Calculated properties

When Be2SrPAs (I4mm) is calculated with r²SCAN, the cell length a is 3.735 angstrom, the unit-cell parameter c is 12.69 angstrom, the density is 3.967 g/cm³ and the average nearest-neighbor distance ⟨d_NN⟩ is 2.452 angstrom.

As measured, GaAgSe2 (chalcopyrite, I-42d) at ambient pressure has a band gap of 1.8 eV (298 K, direct). We ran WC on chalcopyrite GaAgSe2 (under 3 GPa pressure) and found that its calculated E_g (direct) is 0.283 eV.